crystal; case; theory; remark; minimum bond distance r_min(Ru–Ru) [Å]; largest bonded Ru–Ru distance [Å]; Ru(surface)-O(adsorbate) bond distance [Å]
bare Ru(0001) slab; "surface Ru atom (bonded to 9 Ru, and to O of the adsorbate; 0.1 Å above the adsorbate-free surface's top heavy atom; one of 3 alike) beside the adsorbed product of the step RuO4 → RuO3* + O*, θ = 0.99 nm⁻²"; r2SCAN+rVV10; the product may have lower forms; 2.57; 2.86; 1.97